La2NiSb (Pnma), +2% uniaxial strain along [001] by v2-sregTM => density of states N(E) averaged over approximately EF ± 0.4 eV 0.823 states/eV per atom
Cu4W3NbTi4 (Fmm2) by r2SCAN meta-GGA => density of states N(E) averaged over approximately EF ± 0.4 eV 0.634 states/eV per atom
SnNbZr2S8 (P2/m) by r²SCAN+D3(BJ) => density of states N(E) averaged over approximately EF ± 0.4 eV 0.271 states/eV per atom, polycrystalline shear modulus in the Voigt-Reuss-Hill approximation 25.55 GPa, E_Hill 62.77 GPa, Poisson's ratio (Hill) 0.228
C9Si7 (P3m1) by LAK => density of states N(E) averaged over approximately EF ± 0.4 eV 0.142 states/eV per atom
Co2BC3 (Fmmm) by HSE12s (remark: doubtful: it relaxed to a cell whose proportions differ from the given one's by over 8%) => density of states N(E) averaged over approximately EF ± 0.4 eV 0.130 states/eV per atom, spin polarisation near the Fermi level -25.40 %, maximum site-projected spin moment 2.148 Bohr magnetons
Nb2Y5O12 (C2/m), +2% equibiaxial strain in (001) by GGA-PBEsol => density of states N(E) averaged over approximately EF ± 0.4 eV 0.086 states/eV per atom, strain-induced change in total energy 9.006 meV/atom, mean in-plane normal stress in the tension-positive convention 5.596 GPa
SnGa2Pd3Sr3 (Ima2) by HSE06 hybrid DFT => density of states N(E) averaged over approximately EF ± 0.4 eV 0.396 states/eV per atom
BiIn2Cu2Co2Sb (P1) by optPBE-vdW => density of states N(E) averaged over approximately EF ± 0.4 eV 0.611 states/eV per atom
Ba3MnSb2O6 (P-3m1), at 3 GPa by DFT-LDA => density of states N(E) averaged over approximately EF ± 0.4 eV 0.202 states/eV per atom, spin polarisation near the Fermi level 13.31 %, maximum site-projected spin moment 4.146 Bohr magnetons
Sn2Cd2MgSe5 (R3m), ordered R3m structure with 20% unlike-atom pairs by GGA-PBEsol => density of states N(E) averaged over approximately EF ± 0.4 eV 0.084 states/eV per atom
CMn2 (C2/m), magnetic moments in a 90° spiral by AM05 => density of states N(E) averaged over approximately EF ± 0.4 eV 1.096 states/eV per atom, maximum site-projected spin moment 1.265 Bohr magnetons
Mo3NbS8 (Imm2) by GFN1-xTB (tight binding) => density of states N(E) averaged over approximately EF ± 0.4 eV 0.379 states/eV per atom
Al8Cu3Nb (C222), pressure: 12 GPa by TASK => density of states N(E) averaged over approximately EF ± 0.4 eV 0.257 states/eV per atom
AgNi (Pmma), ↑↓↑↓ spin stacking of (100) planes by HSE06 hybrid DFT => density of states N(E) averaged over approximately EF ± 0.4 eV 0.254 states/eV per atom, maximum site-projected spin moment 0.955 Bohr magnetons
Cu2Ca3O4Cl2 (I4/mmm), +1% equibiaxial strain in (100) by DFT-LDA => density of states N(E) averaged over approximately EF ± 0.4 eV 0.148 states/eV per atom
HfTiPt10 (C2/m) by r2SCAN meta-GGA => density of states N(E) averaged over approximately EF ± 0.4 eV 0.743 states/eV per atom